Calculated properties

At the HSE06 level, the C–Zn complex (C_N–Zn_Al) in wurtzite aluminum nitride [P63mc, hexagonal] (charge -1, spin 1/2, about C3v symmetry, nucleus: Al with 4 N at 1.89 to 1.93 Å, 2.86 Å from the atom with the most spin) (remark: the isotropic part lacks core polarization) shows a principal ²⁷Al hyperfine value (smallest in size) of -1.15 MHz, a principal ²⁷Al hyperfine value (middle in size) of -2.56 MHz and a principal ²⁷Al hyperfine value (largest in size) of -2.56 MHz.